- AuCuSn₂ (Imm2, No. 44), (100) plane strained biaxially by -1.5%: GGA-PBE calculated electronic band gap 0.00 eV